Q: What does DFT (r2SCAN) give for a (110)-oriented surface of Ba4GeAs4 (P-43n, no. 218)?
A: The E_surf is 0.8 J/m².

Q: What does r²SCAN+U give for the (010) surface of Y16Mo15O48Se (P-1)?
A: The E_surf is 1.3 J/m².

Task: estimate the r²SCAN+rVV10 result for a (111)-oriented surface of BeGeP2 (I-42d, no. 122) (remark: may be polar).
Answer: E_surf 1.4 J/m²

Q: What does DFT (r2SCAN) give for a (001)-oriented surface of SrLaNiRuO6 (Pc, no. 7) (remark: may be polar)?
A: The E_surf is 1.5 J/m².

Q: What does DFT (r2SCAN) give for a (151)-oriented surface of Ti3MoIr2 (Cmmm, no. 65)?
A: The E_surf is 2.7 J/m².

Q: What does DFT (r2SCAN) give for a (112)-oriented surface of Co2MnGe (P4/mmm, no. 123)?
A: The E_surf is 2.0 J/m².

Q: What does r²SCAN+U+rVV10 give for a (001)-oriented surface of beta′-MoO3?
A: The E_surf is 0.5 J/m².

Q: What does DFT (r2SCAN) give for a (01-15)-oriented surface of L11 PdPt?
A: The E_surf is 1.9 J/m².